Ru on Si's site in 3C-SiC (space group F-43m) (3C polytype, charge +1, spin 1/2, about D2d symmetry) was studied in DD-PBE0 on HSE06 geometries, where its net spin on all the C atoms equals 0.18 electrons, its net spin on all the Ru atoms equals 0.67 electrons and its net spin on all the Si atoms equals 0.15 electrons.
Within r2SCAN on HSE06 geometries, substitutional platinum in diamond (C) (charge -1, spin 3/2, about Td symmetry) is found to have a net spin on all the C atoms of 2.15 electrons and a net spin on all the Pt atoms of 0.85 electrons.